DFT results

low-density a-InGaZnO₄ model with ρ = 5.53 g·cm⁻³, O atom (bonded to 1 In, 1 Ga and 1 Zn; 2.13 Å from the defect) at interstitial H (charge +1; as a hydroxyl; nearest metals Ga at 2.4 Å, Ga at 2.6 Å, Zn at 2.6 Å, Zn at 2.9 Å and Ga at 3.0 Å) by HSE06 on r2SCAN geometries (remark: such values missed their lab check; a learned potential made the glass; the sign means little, as η is near 1) → ¹⁷O C_Q 2.12 MHz